Relaxed structures from a DFT study of the reaction H2O(g) + H* → OH* + H2(g) (exchange with a surface group; the molecule's H atom bonds to the surface group's H atom, and the rest of the molecule stays on the surface) at a surface In atom on otherwise clean InN(11-20)

They can include metastable forms and reference structures, such as a clean host or a free molecule. Learned potentials proposed many of the starting structures, and made any amorphous part.

A slab (H18In40N40), relaxed in r2SCAN+rVV10 with the first 32 atoms held:
98
Lattice="12.2549 0 0 0 11.4112 0 0 0 25" pbc="T T F"
H 4.277 2.294 6
H 10.405 2.294 6
H 1.85 5.147 6
H 7.978 5.147 6
H 4.277 8 6
H 10.405 8 6
H 1.85 10.852 6
H 7.978 10.852 6
H 1.5 2.487 6.607
H 7.627 2.487 6.607
H 4.628 5.34 6.607
H 10.755 5.34 6.607
H 1.5 8.193 6.607
H 7.627 8.193 6.607
H 4.628 11.046 6.607
H 10.755 11.046 6.607
In 1.021 0 7.436
In 7.149 0 7.436
N 1.021 2.165 7.436
N 7.149 2.165 7.436
In 5.106 2.853 7.436
In 11.234 2.853 7.436
N 5.106 5.018 7.436
N 11.234 5.018 7.436
In 1.021 5.706 7.436
In 7.149 5.706 7.436
N 1.021 7.87 7.436
N 7.149 7.87 7.436
In 5.106 8.558 7.436
In 11.234 8.558 7.436
N 5.106 10.723 7.436
N 11.234 10.723 7.436
In 4.054 0.038 9.191
In 10.182 0.038 9.193
N 4.11 2.201 9.228
N 10.239 2.201 9.23
In 2.069 2.894 9.194
In 8.198 2.9 9.196
N 2.018 5.056 9.232
N 8.127 5.061 9.248
In 4.062 5.744 9.197
In 10.173 5.74 9.193
N 4.11 7.905 9.229
N 10.24 7.903 9.227
In 2.068 8.595 9.195
In 8.199 8.593 9.191
N 2.015 10.759 9.23
N 8.144 10.757 9.225
In 0.998 0.048 10.973
In 7.14 0.042 10.975
N 1.046 2.216 10.967
N 7.182 2.21 10.972
In 5.137 2.889 10.965
In 11.25 2.897 10.978
N 5.091 5.055 10.973
N 11.204 5.063 10.965
In 0.995 5.752 10.976
In 7.14 5.756 11.035
N 1.038 7.918 10.965
N 7.167 7.918 10.95
In 5.129 8.613 10.967
In 11.243 8.6 10.978
N 5.085 10.779 10.961
N 11.21 10.769 10.962
In 4.077 5.775 12.733
N 4.076 7.916 12.743
N 8.176 10.727 12.741
In 4.064 0.034 12.778
In 10.192 0.031 12.781
N 4.089 2.208 12.754
N 10.223 2.192 12.763
In 2.057 2.9 12.782
In 8.202 2.912 12.787
N 2.053 5.061 12.76
N 8.119 5.065 12.82
In 10.163 5.729 12.779
N 10.217 7.892 12.758
In 2.052 8.608 12.779
In 8.173 8.556 12.785
N 2.033 10.767 12.756
In 6.982 0.119 14.309
In 0.84 0.176 14.333
In 5.315 2.942 14.315
In 11.413 3.021 14.337
In 0.82 5.888 14.305
In 5.308 8.715 14.303
In 11.404 8.727 14.33
N 7.202 2.162 14.529
N 5.146 5.047 14.475
N 11.191 5.059 14.529
N 1.06 7.921 14.544
N 7.161 7.873 14.504
N 5.061 10.759 14.533
N 11.196 10.768 14.543
N 1.069 2.216 14.55
In 7.28 5.79 14.731
H 4.633 5.309 15.319
H 7.881 5.074 16.178

A slab (H20In40N40O), relaxed in r2SCAN+rVV10 with the first 32 atoms held:
101
Lattice="12.2549 0 0 0 11.4112 0 0 0 25" pbc="T T F"
H 4.277 2.294 6
H 10.405 2.294 6
H 1.85 5.147 6
H 7.978 5.147 6
H 4.277 8 6
H 10.405 8 6
H 1.85 10.852 6
H 7.978 10.852 6
H 1.5 2.487 6.607
H 7.627 2.487 6.607
H 4.628 5.34 6.607
H 10.755 5.34 6.607
H 1.5 8.193 6.607
H 7.627 8.193 6.607
H 4.628 11.046 6.607
H 10.755 11.046 6.607
In 1.021 0 7.436
In 7.149 0 7.436
N 1.021 2.165 7.436
N 7.149 2.165 7.436
In 5.106 2.853 7.436
In 11.234 2.853 7.436
N 5.106 5.018 7.436
N 11.234 5.018 7.436
In 1.021 5.706 7.436
In 7.149 5.706 7.436
N 1.021 7.87 7.436
N 7.149 7.87 7.436
In 5.106 8.558 7.436
In 11.234 8.558 7.436
N 5.106 10.723 7.436
N 11.234 10.723 7.436
In 4.055 0.043 9.187
In 10.178 0.038 9.191
N 4.117 2.205 9.229
N 10.241 2.2 9.231
In 2.074 2.892 9.193
In 8.2 2.9 9.197
N 2.017 5.054 9.233
N 8.13 5.061 9.246
In 4.063 5.743 9.197
In 10.174 5.74 9.195
N 4.107 7.905 9.228
N 10.238 7.903 9.227
In 2.066 8.594 9.195
In 8.197 8.593 9.193
N 2.015 10.759 9.228
N 8.142 10.757 9.227
In 0.978 0.046 10.958
In 7.143 0.052 10.975
N 1.03 2.214 10.961
N 7.204 2.217 10.98
In 5.157 2.902 10.968
In 11.234 2.899 10.987
N 5.1 5.07 10.971
N 11.197 5.064 10.974
In 0.991 5.746 10.975
In 7.151 5.754 11.037
N 1.024 7.914 10.957
N 7.171 7.917 10.952
In 5.133 8.6 10.967
In 11.227 8.593 10.986
N 5.094 10.768 10.95
N 11.189 10.765 10.972
In 4.055 0.06 12.719
N 4.104 2.222 12.708
In 2.081 2.897 12.744
In 4.095 5.77 12.743
N 4.074 7.922 12.749
N 2.033 10.76 12.725
In 10.164 0.037 12.786
N 10.236 2.199 12.795
In 8.186 2.918 12.83
N 2.061 5.06 12.754
N 8.115 5.075 12.834
In 10.164 5.712 12.802
N 10.198 7.882 12.771
In 2.049 8.602 12.758
In 8.15 8.55 12.801
N 8.146 10.725 12.759
In 0.829 0.133 14.297
In 6.953 0.149 14.311
In 11.486 2.995 14.347
In 0.842 5.9 14.3
In 11.391 8.721 14.328
In 5.261 8.763 14.323
In 5.199 2.899 14.435
N 7.145 2.181 14.522
N 5.113 5.028 14.499
N 11.235 5.029 14.525
N 1.059 7.938 14.536
N 7.1 7.886 14.503
N 11.182 10.765 14.54
N 1.164 2.169 14.568
N 4.987 10.823 14.561
In 7.226 5.79 14.729
H 4.601 5.333 15.329
H 4.136 0.767 15.511
H 2.921 1.845 15.514
O 3.864 1.7 15.786
H 7.886 5.126 16.178

A slab (H20In40N40O), relaxed in r2SCAN+rVV10 with the first 32 atoms held:
101
Lattice="12.2549 0 0 0 11.4112 0 0 0 25" pbc="T T F"
H 4.277 2.294 6
H 10.405 2.294 6
H 1.85 5.147 6
H 7.978 5.147 6
H 4.277 8 6
H 10.405 8 6
H 1.85 10.852 6
H 7.978 10.852 6
H 1.5 2.487 6.607
H 7.627 2.487 6.607
H 4.628 5.34 6.607
H 10.755 5.34 6.607
H 1.5 8.193 6.607
H 7.627 8.193 6.607
H 4.628 11.046 6.607
H 10.755 11.046 6.607
In 1.021 0 7.436
In 7.149 0 7.436
N 1.021 2.165 7.436
N 7.149 2.165 7.436
In 5.106 2.853 7.436
In 11.234 2.853 7.436
N 5.106 5.018 7.436
N 11.234 5.018 7.436
In 1.021 5.706 7.436
In 7.149 5.706 7.436
N 1.021 7.87 7.436
N 7.149 7.87 7.436
In 5.106 8.558 7.436
In 11.234 8.558 7.436
N 5.106 10.723 7.436
N 11.234 10.723 7.436
In 4.054 0.037 9.191
In 10.184 0.037 9.193
N 4.107 2.201 9.226
N 10.236 2.201 9.228
In 2.067 2.894 9.194
In 8.197 2.899 9.193
N 2.014 5.057 9.235
N 8.128 5.061 9.245
In 4.056 5.743 9.193
In 10.176 5.745 9.192
N 4.112 7.904 9.231
N 10.247 7.907 9.229
In 2.07 8.595 9.198
In 8.204 8.59 9.192
N 2.016 10.759 9.229
N 8.144 10.754 9.225
N 7.151 7.916 10.948
In 1.012 0.045 10.981
In 7.133 0.037 10.97
N 1.05 2.214 10.967
N 7.168 2.206 10.961
In 5.122 2.883 10.969
In 11.254 2.889 10.976
N 5.071 5.051 10.98
N 11.21 5.055 10.961
In 0.996 5.761 10.979
In 7.12 5.753 11.017
N 1.066 7.925 10.98
In 5.113 8.614 10.978
In 11.267 8.61 10.981
N 5.076 10.78 10.968
N 11.221 10.78 10.956
In 4.048 5.78 12.732
In 10.156 5.751 12.74
N 10.234 7.904 12.716
In 8.2 8.555 12.747
N 8.182 10.728 12.73
In 4.066 0.014 12.8
In 10.205 0.027 12.779
N 4.072 2.195 12.76
N 10.222 2.199 12.761
In 2.038 2.895 12.794
In 8.202 2.904 12.761
N 2.025 5.06 12.778
N 8.116 5.056 12.786
N 4.098 7.922 12.786
In 2.041 8.613 12.83
N 2.03 10.775 12.778
In 7.009 0.134 14.303
In 0.792 0.174 14.335
In 5.305 2.928 14.305
In 0.788 5.908 14.313
In 5.399 8.689 14.316
In 11.377 3.056 14.351
In 11.295 8.692 14.447
N 1.024 2.225 14.547
N 7.205 2.181 14.521
N 5.135 5.04 14.464
N 7.283 7.853 14.549
N 5.11 10.729 14.528
N 11.123 5.108 14.564
N 1.005 7.935 14.55
N 11.16 10.767 14.557
In 7.257 5.727 14.681
H 4.636 5.304 15.315
H 8.949 7.738 15.536
H 10.105 6.634 15.659
O 9.896 7.585 15.819
H 7.906 5.073 16.145

A slab (H18In40N40O), relaxed in r2SCAN+rVV10 with the first 32 atoms held:
99
Lattice="12.2549 0 0 0 11.4112 0 0 0 25" pbc="T T F"
H 4.277 2.294 6
H 10.405 2.294 6
H 1.85 5.147 6
H 7.978 5.147 6
H 4.277 8 6
H 10.405 8 6
H 1.85 10.852 6
H 7.978 10.852 6
H 1.5 2.487 6.607
H 7.627 2.487 6.607
H 4.628 5.34 6.607
H 10.755 5.34 6.607
H 1.5 8.193 6.607
H 7.627 8.193 6.607
H 4.628 11.046 6.607
H 10.755 11.046 6.607
In 1.021 0 7.436
In 7.149 0 7.436
N 1.021 2.165 7.436
N 7.149 2.165 7.436
In 5.106 2.853 7.436
In 11.234 2.853 7.436
N 5.106 5.018 7.436
N 11.234 5.018 7.436
In 1.021 5.706 7.436
In 7.149 5.706 7.436
N 1.021 7.87 7.436
N 7.149 7.87 7.436
In 5.106 8.558 7.436
In 11.234 8.558 7.436
N 5.106 10.723 7.436
N 11.234 10.723 7.436
In 4.047 0.037 9.192
In 10.177 0.033 9.192
N 4.117 2.203 9.235
N 10.239 2.195 9.225
In 2.074 2.889 9.198
In 8.203 2.902 9.194
N 2.033 5.05 9.231
N 8.142 5.063 9.244
In 4.067 5.75 9.202
In 10.191 5.748 9.191
N 4.098 7.91 9.225
N 10.229 7.906 9.211
In 2.057 8.592 9.2
In 8.191 8.594 9.189
N 2.01 10.757 9.231
N 8.131 10.76 9.231
N 11.253 5.026 10.929
N 7.099 7.918 10.92
N 11.216 10.768 10.949
In 1.003 0.04 10.985
In 7.101 0.078 10.955
N 1.077 2.21 10.986
N 7.172 2.243 10.974
In 5.124 2.91 10.976
In 11.269 2.861 10.972
N 5.096 5.076 10.996
In 1.041 5.723 10.999
In 7.146 5.757 11.014
N 1.032 7.886 10.956
In 5.065 8.624 10.985
In 11.251 8.601 10.965
N 5.049 10.797 10.99
N 10.135 7.877 12.617
N 10.229 2.135 12.736
In 10.226 5.726 12.71
In 8.14 8.645 12.68
N 8.139 10.79 12.707
In 4.02 0.083 12.807
N 4.124 2.265 12.807
In 2.053 2.851 12.846
In 8.23 2.885 12.79
N 2.106 5.024 12.813
N 8.18 5.051 12.793
In 4.126 5.776 12.791
N 3.986 7.914 12.765
In 1.924 8.582 12.824
N 2.012 10.738 12.77
In 10.191 11.376 12.785
In 6.979 0.115 14.331
In 11.435 2.908 14.318
In 5.411 3.007 14.326
In 0.847 5.869 14.332
In 5.171 8.814 14.283
N 11.246 4.945 14.448
In 0.719 11.386 14.358
N 1.041 2.027 14.544
N 5.411 5.143 14.517
In 7.51 6.142 14.516
N 0.824 7.911 14.525
N 7.092 8.153 14.476
In 10.998 8.455 14.522
N 7.268 2.165 14.569
N 11.072 10.58 14.557
N 5.02 10.855 14.571
O 9.543 6.869 15.342
H 4.908 5.425 15.363
H 10.154 6.091 15.369
